DFT results

Within rSCAN, Mg4Se3S (space group Pm-3m) is found to have a ΔE_mix vs. Fm-3m MgS and Fm-3m MgSe of 16.03 meV/atom. Within CHGNet 0.3.0 (machine-learned potential), Mg2SeS (space group P4/mmm) is found to have a ΔE_mix vs. Fm-3m MgS and Fm-3m MgSe of 10.40 meV/atom.